Calculated properties

Within r²SCAN-L, LiCu<sub>6</sub>In (space group P-6m2, no. 187) is found to have a formation enthalpy of 0.0 eV/atom.
Na2TeBr4I2 (space group I4/m) was studied in DFT-HSE06, where its calculated minimum direct band gap equals 2.066 eV.